Calculated properties

formula & system & functional & remark & shift of the vacuum level from the unmodified surface (against the potential deep in the slab) [eV] \\
\hline
hydroxylated m-HfO$_{2}$(001) (7.6 bridging OH/nm²) after adsorption of 5.7 HF/nm² & surface area of 1.05 nm² per cell & rev-vdW-DF2//r2SCAN+rVV10 & a rebuilt layer, which a real surface needn't reach & -0.29 \\